Computed values

Q: What does DFT-LDA give for orthorhombic Ge₇Si₃ [Imm2]?
A: The conduction-band effective mass is 0.26 m_e.

Q: What does rVV10 give for rhombohedral Ge₃C [R3̄m] (remark: doubtful: it includes the strain energy of another functional's geometry)?
A: The E_form is 0.6 eV/atom.

Q: What does DFT-LDA give for Heusler HfPd₂Sn [Fm3̄m] (remark: without LO-TO splitting)?
A: The highest phonon wavenumber at q = 0 (without LO–TO splitting) is 149 cm^-1.

Q: What does optB86b-vdW give for monoclinic PtPdS₄ [P2₁/c] (constrained to the PtPdSe₄ lattice)?
A: The electronic DOS in a window of about ±0.4 eV centered on the Fermi energy is 0.174 states/eV per atom.